{"compound": "KRb3Pd2O4", "space_group": "Cm", "method": "DFT (PBEsol)", "formation energy per atom [eV per atom]": -1.03}